DFT results

With r²SCAN, we obtain for an O atom (bonded to 2 Ga and 1 Zn; 2.77 Å from the defect) at interstitial H (charge -1; as H on metal; nearest metals Zn at 1.6 Å, Zn at 1.9 Å, Zn at 2.6 Å, Ga at 2.8 Å and Zn at 3.2 Å) in amorphous In-Ga-Zn-O (In:Ga:Zn = 1:1:2) (remark: such values missed their lab check; a learned potential made the glass; usually not the lowest form at this charge) a quadrupole coupling C_Q of ¹⁷O of -4.38 MHz and a field-gradient asymmetry η of 0.63.